We ran PBEsol+U on cadmium cobalt fluoride (CdCoF₄) (Cmmm) (+4.5% shear, axes [001] and [100]) and found that its net moment is 0.50 μB per atom. When the Pd-Pt-Ni compound PdPtNi (P3m1) is calculated with r2SCAN+rVV10, the net moment is 0.56 μB per atom.